Simulation summary

InGeTe (R-3m)
functional: r2SCAN+rVV10
mean Bader basin volume V_Bader of In: 24.8 Å^3
mean Bader basin volume V_Bader of Ge: 26.3 Å^3
mean Bader basin volume V_Bader of Te: 42.1 Å^3

Sr3ZnPdO6 (R-3c)
functional: r2SCAN meta-GGA
mean Bader basin volume V_Bader of Sr: 15.9 Å^3
mean Bader basin volume V_Bader of Zn: 10.6 Å^3
mean Bader basin volume V_Bader of Pd: 10.4 Å^3
mean Bader basin volume V_Bader of O: 13.2 Å^3

Ca5PdAu2 (Pbam)
functional: r2SCAN meta-GGA
mean Bader basin volume V_Bader of Ca: 16.2 Å^3
mean Bader basin volume V_Bader of Pd: 47.1 Å^3
mean Bader basin volume V_Bader of Au: 46.6 Å^3

Ca12PtZn6 (Im-3)
functional: r2SCAN meta-GGA
mean Bader basin volume V_Bader of Ca: 18.6 Å^3
mean Bader basin volume V_Bader of Pt: 76.0 Å^3
mean Bader basin volume V_Bader of Zn: 41.3 Å^3

La11Cu4Zn9 (Cmmm)
functional: r2SCAN meta-GGA
mean Bader basin volume V_Bader of La: 24.8 Å^3
mean Bader basin volume V_Bader of Cu: 20.9 Å^3
mean Bader basin volume V_Bader of Zn: 25.5 Å^3

CaSe4Br6 (P-1)
functional: r2SCAN+rVV10
mean Bader basin volume V_Bader of Ca: 14.0 Å^3
mean Bader basin volume V_Bader of Se: 23.0 Å^3
mean Bader basin volume V_Bader of Br: 36.8 Å^3

ordered ThTa0.5Nb0.5N3 (P21/c)
functional: r2SCAN meta-GGA
mean Bader basin volume V_Bader of Th: 17.8 Å^3
mean Bader basin volume V_Bader of Ta: 9.5 Å^3
mean Bader basin volume V_Bader of Nb: 9.5 Å^3
mean Bader basin volume V_Bader of N: 12.8 Å^3

Cu5In2S7 (C2)
functional: r2SCAN meta-GGA
mean Bader basin volume V_Bader of Cu: 13.3 Å^3
mean Bader basin volume V_Bader of In: 18.4 Å^3
mean Bader basin volume V_Bader of S: 24.1 Å^3

Ti5VFe4 (P4/mmm)
functional: r2SCAN meta-GGA
mean Bader basin volume V_Bader of Ti: 10.0 Å^3
mean Bader basin volume V_Bader of V: 16.7 Å^3
mean Bader basin volume V_Bader of Fe: 16.6 Å^3

Li3Mg5PbSb3 (R3m)
functional: r2SCAN+rVV10
mean Bader basin volume V_Bader of Li: 4.1 Å^3
mean Bader basin volume V_Bader of Mg: 8.0 Å^3
mean Bader basin volume V_Bader of Pb: 61.3 Å^3
mean Bader basin volume V_Bader of Sb: 60.9 Å^3

Sr3Al8 (Immm)
functional: r2SCAN meta-GGA
mean Bader basin volume V_Bader of Sr: 20.4 Å^3
mean Bader basin volume V_Bader of Al: 26.7 Å^3

Sc2Zr (C2/m)
functional: r2SCAN meta-GGA
mean Bader basin volume V_Bader of Sc: 17.9 Å^3
mean Bader basin volume V_Bader of Zr: 37.1 Å^3

MnIr2Pt (P4/mmm)
functional: r2SCAN meta-GGA
mean Bader basin volume V_Bader of Mn: 9.1 Å^3
mean Bader basin volume V_Bader of Ir: 16.0 Å^3
mean Bader basin volume V_Bader of Pt: 16.0 Å^3

Sc3Mn2Ga6 (Pnma)
functional: r2SCAN meta-GGA
mean Bader basin volume V_Bader of Sc: 11.9 Å^3
mean Bader basin volume V_Bader of Mn: 14.4 Å^3
mean Bader basin volume V_Bader of Ga: 20.0 Å^3

La2AgSi3 (Fmmm)
functional: r2SCAN meta-GGA
mean Bader basin volume V_Bader of La: 23.0 Å^3
mean Bader basin volume V_Bader of Ag: 23.1 Å^3
mean Bader basin volume V_Bader of Si: 22.2 Å^3

CuAg2Zn3 (Cmmm)
functional: r2SCAN meta-GGA
mean Bader basin volume V_Bader of Cu: 13.3 Å^3
mean Bader basin volume V_Bader of Ag: 17.5 Å^3
mean Bader basin volume V_Bader of Zn: 12.9 Å^3